First-principles data

compound & space group & system & method & result \\
\hline
LaZn2Al2 & I4/mmm & neutral Al vacancy, 25-atom cell & HSE06 & density of states within about 0.4 eV of the Fermi level 0.302 states/eV per atom \\
Ru2NiAg & Cmmm & copper dopant on a silver site, 1 out of 9 & r2SCAN+rVV10 & density of states within about 0.4 eV of the Fermi level 1.308 states/eV per atom \\
PdZn5 & Amm2 & - & HSEsol+SOC & density of states within about 0.4 eV of the Fermi level 0.223 states/eV per atom \\
Mg2NbIn & P4/mmm & neutral magnesium-on-indium antisite defect, supercell size: 32 atoms & r²SCAN & density of states within about 0.4 eV of the Fermi level 0.382 states/eV per atom \\
Ba2TaAs3 & Cmcm & - & r²SCAN & density of states within about 0.4 eV of the Fermi level 0.252 states/eV per atom \\
Sc4C2SbTe & P-6m2 & - & MS-PBEl & density of states within about 0.4 eV of the Fermi level 0.311 states/eV per atom \\
Ba4ScNb3O12 & Im-3m & - & r²SCAN & density of states within about 0.4 eV of the Fermi level 0.252 states/eV per atom \\
Sc2AgAl2 & P4/mbm & cadmium dopant on a silver site, 1 out of 6 & GGA-PBEsol & density of states within about 0.4 eV of the Fermi level 0.690 states/eV per atom \\
LaPtSb & P6_3mc & - & GGA-PBEsol & density of states within about 0.4 eV of the Fermi level 0.373 states/eV per atom \\
TiNb6Ga & Amm2 & silicon dopant on a gallium site, 1 out of 4 & r2SCAN+SOC & density of states within about 0.4 eV of the Fermi level 1.001 states/eV per atom \\
Pt5Pd & P4/mmm & lithium dopant on a palladium site, 1 out of 4 & r²SCAN & density of states within about 0.4 eV of the Fermi level 1.365 states/eV per atom \\
TiAl & Pmma & zirconium dopant on a titanium site (next to 6 Al and 6 Ti), 1 out of 16 & HSE06 & density of states within about 0.4 eV of the Fermi level 0.707 states/eV per atom \\
TaMoSe4 & Pmma & phosphorus dopant on a selenium site (next to 2 Mo and 1 Ta), 1 out of 16 & rev-vdW-DF2 & density of states within about 0.4 eV of the Fermi level 0.539 states/eV per atom \\
Ta3NbCo8 & Imm2 & - & r²SCAN & density of states within about 0.4 eV of the Fermi level 1.222 states/eV per atom; spin polarisation near the Fermi level -15.74 %; largest spin moment on one atom 1.714 μB \\
Pt3Ni5 & C2/m & iron dopant on a nickel site (next to 9 Ni and 3 Pt), 1 out of 15 & HISS & density of states within about 0.4 eV of the Fermi level 0.285 states/eV per atom; spin polarisation near the Fermi level -14.94 %; net spin moment of the cell 18.92 μB; largest spin moment on one atom 3.541 μB \\
Cs2PdAuO4 & Amm2 & neutral palladium interstitial, supercell size: 32 atoms & HSE06 & density of states within about 0.4 eV of the Fermi level 0.261 states/eV per atom \\